Computed values

Within DFT-r2SCAN, FeOs2Be3 (space group P63/mmc) is found to have a ħω_p (intraband, unscreened) of 3.46 eV, an energy of the lowest plasmon mode of 23.11 eV, a Q<sub>LSP</sub> (−ε′/ε″) at 633 nm of 0.36, an absorptance averaged over the solar spectrum in the opaque limit of 34 %, a visible transmittance T<sub>vis</sub> at a film thickness of 10 nm of 19 % and a width of the energy range where the principal components of Re ε differ in sign of 0.00 eV.